According to HSE06 (relaxed in HSE06) + transition-state theory with r2SCAN prefactors, interstitial H in amorphous InGaZnO4 of low density (5.53 g/cm³) (168-atom sample no. 2) (remark: a learned potential made the glass; the activation energy is too high, to judge by measurements) has a defect diffusivity at 100 °C in charge state +1, as log10(D in cm²/s) of -19.4, a defect diffusivity at 200 °C in charge state +1, as log10(D in cm²/s) of -15.5, a defect diffusivity at 300 °C in charge state +1, as log10(D in cm²/s) of -13.0 and a defect diffusivity at 400 °C in charge state +1, as log10(D in cm²/s) of -11.3.